{"compound": "bare silicon (100) surface with p(2×2) buckled dimers", "system": "reaction Zr(NEtMe)4 → Zr(NEtMe)3* + NEtMe* (dissociative adsorption), cell area 1.18 nm²", "method": "r²SCAN+rVV10", "post-reaction bond distance R(Zr-Si) of the newly formed bond [Å]": 2.82, "post-reaction bond distance R(N-Si) of the newly formed bond [Å]": 1.74}